First-principles data

α-cristobalite SiO2(101) with 4.9 single silanols per nm², band of the O-H stretch of weakly hydrogen-bonded OH bonded to B (one mode per cell) at the reacting site before the step B-O-H* + HfCl4 → B-O-HfCl3* + HCl (earlier: BCl3 binds at O-H and loses Cl as HCl, then H2O replaces the grafted group's Cl with OH, releasing HCl (twice)), 1.6 nm² cell by r2SCAN+rVV10 (remark: such values missed their lab check in r2SCAN+rVV10; rough for a hydrogen-bonded group) -> anharmonic wavenumber (Morse estimate) 3540 cm-1